Simulation summary

| Compound | Space group | Functional | Result |
|---|---|---|---|
| SnGa<sub>2</sub>Ag<sub>3</sub> | No. 63 | r²SCAN | partial DOS of Ag 4d states at E<sub>F</sub> per eV and Ag atom 0.062; partial DOS of Ga 4s states at E<sub>F</sub> per eV and Ga atom 0.12; partial DOS of Ga 4p states at E<sub>F</sub> per eV and Ga atom 0.42; partial DOS of Sn 5s states at E<sub>F</sub> per eV and Sn atom 0.094; partial DOS of Sn 5p states at E<sub>F</sub> per eV and Sn atom 0.43 |
| Rh<sub>3</sub>MoTi<sub>4</sub> | No. 139 | r²SCAN | partial DOS of Ti 3d states at E<sub>F</sub> per eV and Ti atom 0.58; partial DOS of Mo 4d states at E<sub>F</sub> per eV and Mo atom 0.22; partial DOS of Rh 4d states at E<sub>F</sub> per eV and Rh atom 0.43 |
| Al<sub>2</sub>Ba<sub>5</sub>Ge<sub>7</sub> | No. 12 | r²SCAN | partial DOS of Ba 5d states at E<sub>F</sub> per eV and Ba atom 0.42; partial DOS of Al 3p states at E<sub>F</sub> per eV and Al atom 0.21; partial DOS of Ge 4s states at E<sub>F</sub> per eV and Ge atom 0.021; partial DOS of Ge 4p states at E<sub>F</sub> per eV and Ge atom 0.21 |
| BiMgPtO6 | P42nm | r²SCAN | partial DOS of Bi 6s states at E<sub>F</sub> per eV and Bi atom 0.003; partial DOS of Bi 6p states at E<sub>F</sub> per eV and Bi atom 0.019; partial DOS of Pt 5d states at E<sub>F</sub> per eV and Pt atom 0.59; partial DOS of O 2p states at E<sub>F</sub> per eV and O atom 0.18 |
| Bi<sub>2</sub>PdSr<sub>4</sub>Sb<sub>2</sub> | No. 12 | r2SCAN+rVV10 | partial DOS of Sr 4d states at E<sub>F</sub> per eV and Sr atom 0.024; partial DOS of Pd 4d states at E<sub>F</sub> per eV and Pd atom 0.011; partial DOS of Bi 6s states at E<sub>F</sub> per eV and Bi atom 0.004; partial DOS of Bi 6p states at E<sub>F</sub> per eV and Bi atom 0.11; partial DOS of Sb 5s states at E<sub>F</sub> per eV and Sb atom 0.008; partial DOS of Sb 5p states at E<sub>F</sub> per eV and Sb atom 0.040 |
| CoScAs | No. 62 | r²SCAN | partial DOS of Sc 3d states at E<sub>F</sub> per eV and Sc atom 0.20; partial DOS of Co 3d states at E<sub>F</sub> per eV and Co atom 0.29; partial DOS of As 4s states at E<sub>F</sub> per eV and As atom 0.003; partial DOS of As 4p states at E<sub>F</sub> per eV and As atom 0.052 |
| Sc11Ni4Zn9 | Cmmm | r²SCAN | partial DOS of Sc 3d states at E<sub>F</sub> per eV and Sc atom 0.81; partial DOS of Ni 3d states at E<sub>F</sub> per eV and Ni atom 0.24; partial DOS of Zn 3d states at E<sub>F</sub> per eV and Zn atom 0.012 |
| In<sub>4</sub>AuPdNa<sub>2</sub> | No. 38 | r²SCAN | partial DOS of Pd 4d states at E<sub>F</sub> per eV and Pd atom 0.19; partial DOS of Au 5d states at E<sub>F</sub> per eV and Au atom 0.071; partial DOS of In 5s states at E<sub>F</sub> per eV and In atom 0.079; partial DOS of In 5p states at E<sub>F</sub> per eV and In atom 0.51 |